Simulation summary

ordered SnS1.25Se0.75 (P3m1), (0001) biaxial strain, ε = -1%
functional: PBE+D3(BJ)
E_strain: 2.137 meV per atom
avg. in-plane stress (+ = tension): -1.426 GPa

WTiSi2 (Pm), uniaxial [100] strain of -0.8%
functional: PET-MAD-S 1.6 (machine-learned potential)
E_strain: 0.946 meV per atom
applied uniaxial stress (σ > 0 for tension): -2.663 GPa

α-tin(II) oxide, (001) plane strained biaxially by +3%, remaining dimensions unchanged
functional: PBE+D3(BJ)
E_strain: 15.30 meV per atom
avg. in-plane stress (+ = tension): 4.664 GPa

cadmium metaarsenate (P-31m), (0001) biaxial strain, ε = -0.75%
functional: PET-MAD-S 1.6+D3(BJ) (machine-learned potential)
E_strain: 1.696 meV per atom
avg. in-plane stress (+ = tension): -3.347 GPa

copper silver sulfide (Cmcm), (010) biaxial strain, ε = -3.6%
functional: LDA
remark: doubtful: it relaxed to a cell whose proportions differ from the given one's by over 8%
E_strain: 12.43 meV per atom
avg. in-plane stress (+ = tension): -3.534 GPa

GeBiSb3Te7 (P3m1), (0001) plane strained biaxially by -3.6%, remaining dimensions unchanged
functional: rev-vdW-DF2
E_strain: 27.43 meV per atom
avg. in-plane stress (+ = tension): -4.136 GPa

ZrTi2N3 (P2/m), +2.4% axial strain along [010] at fixed cross-section
functional: PET-OMAD-S (machine-learned potential)
E_strain: 7.802 meV per atom
applied uniaxial stress (σ > 0 for tension): 9.992 GPa

Pb2CaTa3O9 (P4/mmm), -0.5% biaxial strain in the (001) plane
functional: PET-MAD-S 1.6 (machine-learned potential)
E_strain: 0.829 meV per atom
avg. in-plane stress (+ = tension): -2.042 GPa

HfSn3S2Se6 (P3m1), (0001) biaxial strain, ε = +0.8%
functional: PBE+D3(BJ)
E_strain: 1.269 meV per atom
avg. in-plane stress (+ = tension): 1.028 GPa

NaLiC2 (Imm2), +3% biaxial strain in the (010) plane
functional: PW91
E_strain: 3.470 meV per atom
avg. in-plane stress (+ = tension): 1.203 GPa

Fe5Ni (Cmmm), uniaxial [100] strain of -1%
functional: EAM (force field)
E_strain: 0.441 meV per atom
applied uniaxial stress (σ > 0 for tension): -1.183 GPa

monoclinic strontium zinc tungstate, (001) biaxial strain, ε = +1%
functional: MACE-MPA-0 (machine-learned potential)
E_strain: 1.203 meV per atom
avg. in-plane stress (+ = tension): 1.433 GPa